{"compound": "adsorbed MoOF₄ on Mo(110) with preadsorbed B at 23.2 atoms/nm²", "system": "slab area 1.12 × 10⁻¹⁴ cm² per cell", "method": "optB88-vdW//rev-vdW-DF2", "remark": "the same calculation in rev-vdW-DF2 missed its lab check on clean surfaces", "Ead (negative = bound) [eV]": -0.56}
{"compound": "single Al atom on freestanding 1H-MoTe₂ monolayer with one Te vacancy in the top Te layer", "system": "at the site where it settles coming from above, 62 atoms per repeat unit of the sheet", "method": "r²SCAN+rVV10", "HOMO energy relative to the vacuum level on the atom's side [eV]": -5.00, "energy of the lowest unoccupied state referenced to the atom-side vacuum level [eV]": -4.59}
{"compound": "Cl⁻ formation from gaseous BCl(PH₃) by electron-induced ion-pair dissociation, leaving B(PH₃)⁺", "method": "r²SCAN-D4//ωB97X-D3(BJ)", "remark": "not checked against measurements; a ground state's spin is unsure; the neutral has a lower form", "thermodynamic threshold (T = 0 K) [eV]": 8.21}
{"compound": "TeO(OH)₂ + O⁺ + 2e⁻ channel in the electron ionization of gas-phase TeO₂(OH)₂", "method": "B2GP-PLYP-D3(BJ)//ωB97X-D3(BJ)", "remark": "not checked against measurements", "thermodynamic threshold (T = 0 K) [eV]": 15.70}